Calculated properties

* monoclinic MoNb2O6 in P2/c: r²SCAN+U me* 2.10 mₑ
* orthorhombic AuCaBaN in Cmcm: r²SCAN me* 0.50 mₑ
* triclinic TlPdS2O8 in P-1: r²SCAN me* 20.00 mₑ
* cubic Sc2FeS4 in Fd-3m: r²SCAN me* 1.10 mₑ
* tetragonal MgSeO4 in I-4: r²SCAN me* 0.68 mₑ
* monoclinic Au2HgSe2 in C2/m: r²SCAN+rVV10 me* 0.43 mₑ
* orthorhombic MoBaO3 in C2221: r²SCAN+U me* 14.00 mₑ
* monoclinic RuTlNaBr6 in C2: r²SCAN+rVV10 me* 11.00 mₑ
* CaHAsO4·H2O in Pbcn: r²SCAN+rVV10 me* 0.52 mₑ
* CsSbS6 in P21/c: r²SCAN+rVV10 me* 0.50 mₑ
* triclinic C10H9Cl2HgN3 in P-1: r²SCAN+rVV10 me* 1.50 mₑ
* orthorhombic ZnCs2Te2 in Ibam: r²SCAN+rVV10 me* 0.92 mₑ
* orthorhombic WFr3H7 in Fmm2: r²SCAN me* 0.88 mₑ
* rhombohedral MnSnB2O6 in R-3: r²SCAN+U me* 0.62 mₑ
* Na2CuPdF8 in Cmmm: r²SCAN me* 5.70 mₑ
* triclinic FeGeSi30 in P1: r²SCAN me* 1.10 mₑ
* Cs2La2US6 in C2/m: r²SCAN+rVV10 me* 7.00 mₑ
* monoclinic WH2Br6 in C2/c: r²SCAN+U+rVV10 me* 18.00 mₑ
* AST-type SiO2 in Fm-3m: r²SCAN me* 0.71 mₑ [expt.: SiO2 (amorphous): electron mass = 0.5 m_e (film, tunnelling effective mass, thermally grown thin oxide, Fowler-Nordheim tunnelling)]
* triclinic C15H13NO4 in P-1: r²SCAN+rVV10 me* 5.10 mₑ
* orthorhombic TaMnBa4O8 in Cmmm: r²SCAN+U me* 1.40 mₑ
* monoclinic OsMnLiO6 in C2: r²SCAN me* 4.50 mₑ
* tetragonal CrGaCuO4 in P4122: r²SCAN+U me* 5.50 mₑ
* trigonal HfNaRbCl6 in P-31c: r²SCAN+rVV10 me* 14.00 mₑ
* triclinic C22H22Ag2N8O6S2 in P-1: r²SCAN+rVV10 me* 9.80 mₑ
* trigonal BeS in P-3m1: r²SCAN+rVV10 me* 0.53 mₑ
* rhombohedral SrPtB2O6 in R-3: r²SCAN me* 2.60 mₑ
* orthorhombic MgSrBaP2 in Cmc21: r²SCAN+rVV10 me* 0.54 mₑ
* trigonal Ac2PH2Cl in P-3m1: r²SCAN me* 0.43 mₑ
* orthorhombic CuCe2LaN4 in Cmcm: r²SCAN me* 9.50 mₑ
* trigonal MnMg2YH8 in P-3m1: r²SCAN me* 0.66 mₑ
* tetragonal Nb2AcLaO8 in I-4: r²SCAN me* 3.90 mₑ